Simulation summary

compound	symmetry	theory	remark	highest optical phonon frequency at Γ [cm⁻¹]
YRuSi	P4/nmm	GGA-PBEsol	without LO-TO splitting	357